Simulation summary

compound & space group & case & theory & result \\
\hline
Ba2Sr2Se3Te & Pmmm & - & SevenNet-0 (machine-learned potential) & cell volume per atom 36.0 Å³/atom \\
AuAg & P2_1/m, No. 11 & - & HSEsol & DOS near E_F (about ±0.2 eV) 0.240 states/eV per atom; ⟨v_F⟩ 12.78 10⁵ m/s \\
Nb2TaV2Al & C2/m, No. 12 & - & PBEsol & DOS near E_F (about ±0.2 eV) 0.939 states/eV per atom \\
Hf2W7 & P-3m1, No. 164 & biaxially strained by -2% in the (0001) plane & r2SCAN & relative change in the (0001) interplanar spacing 2.379 % \\